Relaxed structures from a DFT study of HfCp2Me2 adsorbed on TiN(111), with a full layer of O in the places of the next N, and H on one O in three

They can include metastable forms and reference structures, such as a clean host or a free molecule. Learned potentials proposed many of the starting structures, and made any amorphous part.

A slab (C12H20HfN36O24Ti48), relaxed in r2SCAN+rVV10 with the first 48 atoms held:
141
Lattice="10.3475 0 0 -5.1737 8.9612 0 0 0 31" pbc="T T F"
O 1.725 0 5
O 6.898 0 5
O -0.862 1.494 5
O 4.311 1.494 5
O 1.725 2.987 5
O 6.898 2.987 5
O -0.862 4.481 5
O 4.311 4.481 5
O -3.449 5.974 5
O 1.725 5.974 5
O -0.862 7.468 5
O 4.311 7.468 5
Ti 3.449 0 5.95
Ti 8.623 0 5.95
Ti 0.862 1.494 5.95
Ti 6.036 1.494 5.95
Ti -1.725 2.987 5.95
Ti 3.449 2.987 5.95
Ti 0.862 4.481 5.95
Ti 6.036 4.481 5.95
Ti -1.725 5.974 5.95
Ti 3.449 5.974 5.95
Ti -4.311 7.468 5.95
Ti 0.862 7.468 5.95
N 0 0 7.17
N 5.174 0 7.17
N 2.587 1.494 7.17
N 7.761 1.494 7.17
N 0 2.987 7.17
N 5.174 2.987 7.17
N -2.587 4.481 7.17
N 2.587 4.481 7.17
N 0 5.974 7.17
N 5.174 5.974 7.17
N -2.587 7.468 7.17
N 2.587 7.468 7.17
Ti 1.725 0 8.389
Ti 6.898 0 8.389
Ti -0.862 1.494 8.389
Ti 4.311 1.494 8.389
Ti 1.725 2.987 8.389
Ti 6.898 2.987 8.389
Ti -0.862 4.481 8.389
Ti 4.311 4.481 8.389
Ti -3.449 5.974 8.389
Ti 1.725 5.974 8.389
Ti -0.862 7.468 8.389
Ti 4.311 7.468 8.389
N 0.86 1.497 9.616
N 6.034 1.498 9.615
N -1.719 2.989 9.616
N 3.453 2.988 9.617
N 0.861 4.477 9.615
N 6.034 4.478 9.614
N -1.726 5.978 9.616
N 3.448 5.977 9.616
N -4.308 7.467 9.616
N 0.866 7.467 9.615
N -1.728 8.958 9.613
N 3.447 8.957 9.613
Ti 2.584 1.493 10.839
Ti 7.762 1.494 10.834
Ti -2.586 4.48 10.838
Ti 2.588 4.479 10.843
Ti -0.001 5.972 10.839
Ti 5.171 5.972 10.841
Ti -0.002 8.96 10.833
Ti 5.173 8.96 10.838
Ti 0.003 2.989 10.859
Ti 5.175 2.991 10.857
Ti -2.586 7.469 10.858
Ti 2.588 7.469 10.857
N -0.856 1.503 12.067
N 4.314 1.5 12.066
N 1.712 2.987 12.073
N 6.887 2.988 12.066
N -0.856 4.471 12.072
N 4.317 4.47 12.073
N -3.444 5.98 12.068
N 1.73 5.981 12.069
N -0.877 7.468 12.069
N 4.299 7.467 12.069
N 1.732 8.949 12.062
N -3.442 8.952 12.069
Ti 6.079 1.423 13.239
Ti 8.541 2.988 13.248
Ti 0.781 7.468 13.246
Ti 5.964 7.469 13.246
Ti 3.49 0.068 13.267
Ti 8.663 0.07 13.251
Ti 0.905 1.423 13.252
Ti 3.371 2.988 13.252
Ti 0.904 4.552 13.26
Ti 6.072 4.55 13.256
Ti -1.685 5.909 13.256
Ti 3.49 5.909 13.254
O 5.176 0 14.264
O 2.586 1.491 14.275
O 7.758 1.491 14.267
O 2.588 4.479 14.289
O 7.756 4.478 14.279
O 0.001 5.972 14.272
O 5.173 5.971 14.283
O 5.17 8.956 14.276
O -0.004 2.983 14.385
O 5.179 2.963 14.37
O -2.579 7.47 14.37
O 2.572 7.48 14.371
H 5.211 2.868 15.331
H -0.017 2.972 15.347
H -2.637 7.421 15.342
H 2.525 7.533 15.336
H 6.475 6.544 16.274
H 4.455 7.994 16.302
H 6.65 4.124 16.368
H 2.838 5.83 16.499
H 3.96 3.802 16.599
C 3.963 7.635 17.197
C 6.095 3.911 17.273
C 3.124 6.497 17.302
C -3.519 6.809 17.279
C 4.692 3.749 17.395
H -2.534 6.36 17.434
H -3.455 7.898 17.364
Hf 5.196 5.896 18.525
C 4.108 8.186 18.489
C 6.654 3.819 18.567
H 9.895 0.075 18.745
C 2.748 6.359 18.664
C 4.396 3.548 18.769
H 7.698 3.943 18.81
H 2.1 5.597 19.068
H 3.416 3.378 19.187
C 3.355 7.406 19.392
C 5.61 3.589 19.488
H 3.28 7.565 20.457
H 5.718 3.49 20.556
C 5.98 6.402 20.56
H -3.376 5.96 20.706
H -4.269 7.487 20.671
H 5.354 6.055 21.39

A slab (C12H20HfN36O24Ti48), relaxed in r2SCAN+rVV10 with the first 48 atoms held:
141
Lattice="10.3475 0 0 -5.1737 8.9612 0 0 0 31" pbc="T T F"
O 1.725 0 5
O 6.898 0 5
O -0.862 1.494 5
O 4.311 1.494 5
O 1.725 2.987 5
O 6.898 2.987 5
O -0.862 4.481 5
O 4.311 4.481 5
O -3.449 5.974 5
O 1.725 5.974 5
O -0.862 7.468 5
O 4.311 7.468 5
Ti 3.449 0 5.95
Ti 8.623 0 5.95
Ti 0.862 1.494 5.95
Ti 6.036 1.494 5.95
Ti -1.725 2.987 5.95
Ti 3.449 2.987 5.95
Ti 0.862 4.481 5.95
Ti 6.036 4.481 5.95
Ti -1.725 5.974 5.95
Ti 3.449 5.974 5.95
Ti -4.311 7.468 5.95
Ti 0.862 7.468 5.95
N 0 0 7.17
N 5.174 0 7.17
N 2.587 1.494 7.17
N 7.761 1.494 7.17
N 0 2.987 7.17
N 5.174 2.987 7.17
N -2.587 4.481 7.17
N 2.587 4.481 7.17
N 0 5.974 7.17
N 5.174 5.974 7.17
N -2.587 7.468 7.17
N 2.587 7.468 7.17
Ti 1.725 0 8.389
Ti 6.898 0 8.389
Ti -0.862 1.494 8.389
Ti 4.311 1.494 8.389
Ti 1.725 2.987 8.389
Ti 6.898 2.987 8.389
Ti -0.862 4.481 8.389
Ti 4.311 4.481 8.389
Ti -3.449 5.974 8.389
Ti 1.725 5.974 8.389
Ti -0.862 7.468 8.389
Ti 4.311 7.468 8.389
N 0.861 1.497 9.616
N 6.034 1.498 9.616
N -1.72 2.987 9.616
N 3.453 2.988 9.616
N 0.86 4.477 9.614
N 6.034 4.477 9.613
N -1.726 5.978 9.616
N 3.447 5.978 9.616
N -4.307 7.468 9.615
N 0.866 7.469 9.616
N -1.726 8.958 9.613
N 3.447 8.957 9.614
Ti 5.173 0 10.839
Ti 2.587 1.494 10.838
Ti 7.759 1.491 10.837
Ti -2.587 4.479 10.835
Ti 2.587 4.48 10.839
Ti 0 5.974 10.84
Ti 5.172 5.974 10.837
Ti -5.173 8.96 10.838
Ti 0.001 2.989 10.858
Ti 5.174 2.99 10.857
Ti -2.585 7.47 10.858
Ti 2.587 7.47 10.859
N -0.859 1.502 12.067
N 4.316 1.501 12.067
N 1.713 2.988 12.069
N 6.886 2.987 12.067
N -0.857 4.471 12.07
N 4.318 4.47 12.068
N -3.444 5.983 12.067
N 1.729 5.982 12.071
N -0.874 7.466 12.069
N 4.298 7.468 12.071
N 1.731 8.95 12.071
N -3.445 8.951 12.067
Ti 3.485 0.064 13.249
Ti 0.9 1.428 13.246
Ti 6.076 1.426 13.248
Ti 3.372 2.984 13.247
Ti 3.489 5.902 13.25
Ti 8.666 0.073 13.258
Ti 8.543 2.988 13.254
Ti 0.901 4.548 13.261
Ti 6.076 4.553 13.253
Ti -1.685 5.905 13.257
Ti 0.779 7.47 13.251
Ti 5.957 7.468 13.253
O 5.167 0.001 14.281
O 2.586 1.491 14.283
O 7.758 1.49 14.273
O 2.586 4.473 14.284
O 7.756 4.476 14.269
O -0.001 5.972 14.274
O 5.171 5.97 14.273
O -5.173 8.96 14.275
O -0.014 2.989 14.363
O 5.183 2.991 14.376
O -2.59 7.454 14.365
O 2.585 7.465 14.384
H 0.023 2.954 15.335
H 5.221 3.004 15.342
H -2.617 7.507 15.337
H 2.586 7.462 15.346
H 2.347 0.044 16.318
H 4.545 1.095 16.319
H 1.34 2.278 16.309
H 3.321 3.5 16.451
C 4.434 1.712 17.201
H -0.111 1.959 17.308
C 0.873 2.439 17.288
C 3.792 2.972 17.27
H -1.881 7.887 17.332
C -2.787 8.499 17.292
H 0.755 3.515 17.442
H -3.666 7.857 17.393
C 4.868 1.373 18.506
Hf 2.36 1.372 18.578
C 3.827 3.404 18.619
H 5.38 0.463 18.783
H 3.407 4.324 18.999
H 4.77 8.902 19.197
C 4.507 2.424 19.377
C 0.388 0.357 19.802
H -0.232 2.48 20.025
H -3.405 7.594 20.057
C 0.484 1.7 20.229
C -3.635 8.63 20.246
H 4.695 2.463 20.439
C 2.359 0.59 20.934
C 1.705 1.851 20.923
H 3.311 0.372 21.393
H 2.073 2.761 21.371
